compound  space group  theory  formation energy [eV/atom]  expt.
SrYPt2  Pmmn  DFT (r2SCAN)  -1.12  -
Sr7Mg4Cd13As16  P-3m1  r2SCAN+rVV10  -0.79  -
α-phosphorus heptasulfide  -  r2SCAN+rVV10  -0.22  formation enthalpy -257.4 kJ/mol (298 K)
Be2SeS  Pna21  hybrid DFT (HSE06)  -1.05  -